Simulation summary

We ran PBEsol on PbSi₅N₈ (space group R3̄m) (remark: doubtful) and found that its orientationally averaged electronic relative permittivity ε_r,∞ is 6.320.

When PbPt₆Si₂ (space group P6̄2m) (fixed Pt₆GeSi₂ cell) is calculated with optB88-vdW, the DOS within ~0.2 eV of E_F is 0.209 states/eV per atom.